DFT results

Sr2HfPbO6 [Amm2] by PBE -> directionally averaged hole effective mass (harmonic mean) 1.914 mₑ
orthorhombic SbNbO₄ [Cmmm, no. 65] by r2SCAN -> calculated band-gap energy 0.4 eV; vs measured: SbNbO4 (Pna21): band gap 3.12 eV (powder)
Sn2CGe [R3m], +2.25% biaxial strain in the (0001) plane, other dimensions held by LDA (remark: doubtful) -> mean Fermi velocity ⟨v_F⟩ 4.376 10⁵ m/s
orthorhombic ordered Nb₀.₅Ta₀.₅ [Cmmm, no. 65] by MACE-MPA-0 (machine-learned potential) -> formation enthalpy 0.0 eV/atom
trigonal MoTiHfN₃ [P3m1, no. 156] by PET-OMat-S (machine-learned potential) -> softest optical mode frequency at q = 0 (negative if unstable) 103.5 cm-1
tetragonal SnZrBa₂O₆ [P4/mmm, no. 123], uniaxial [100] strain of +1%, laterally clamped by rSCAN -> effective mass of electrons 0.32 mₑ
InGaSb2 [P3m1] by PBEsol -> unit-cell edge length a 4.453 Å, unit-cell edge length c 7.355 Å, density ρ 5.627 g/cm3, mean NN distance 2.698 Å
CuI, sheet by rSCAN -> effective mass of electrons 0.35 mₑ
trigonal InCaAs [P3m1, no. 156] by PBE -> C33 47.17 GPa, C44 20.71 GPa
FeCrBr₆, ultrathin sheet, both in-plane lattice constants changed by +1.6% by revPBE (remark: not the ground state) -> largest local magnetic moment (spin contribution) 3.807 Bohr magnetons
cubic Ta₂Co [Fm3̄m, no. 225] by PBE -> net magnetic moment μ 0.3 μB/atom
Rb2K3Cl5 [C2/m], +2% biaxial strain in the (001) plane by PBEsol -> effective mass of electrons 0.38 mₑ